{"compound": "hexagonal TiN (titanium(III) nitride)", "space_group": "P6_3/mmc", "measured": "TiN (rock-salt (B1), Fm-3m): band gap = 0 eV (a metal, no gap)", "method": "revTPSS", "calculated electronic band gap [eV]": 0.0}
{"compound": "rock-salt barium monoselenide", "system": "+0.8% biaxial strain in the (001) plane", "measured": "unstrained BaSe (NaCl type, Fm-3m): band gap = 3.42 eV (single crystal, 2 K, indirect, X conduction band to Γ valence band)", "method": "GW (G0W0@PBE)", "calculated electronic band gap [eV]": 3.2}
{"compound": "cubic BaTiO3", "space_group": "Pm-3m", "measured": "band gap = 3.41 eV (thermal gap from high-temperature equilibrium conductivity (above 600 C), conductivity minimum vs PO2)", "method": "HSE06 hybrid DFT", "calculated electronic band gap [eV]": 3.1}
{"compound": "trigonal ordered In0.5Ga0.5As", "space_group": "P3m1", "measured": "In0.5Ga0.5As (alloy): band gap = 0.8 eV (polycrystal, 100 K, direct, n = 5e16 to 2.5e18 cm-3, photoconductivity)", "method": "HSE06 hybrid DFT", "calculated electronic band gap [eV]": 0.2}